Within GGA-PBEsol, SrZn₃Ga (space group I4mm, #107) is found to have a formation energy of -0.29 eV per atom.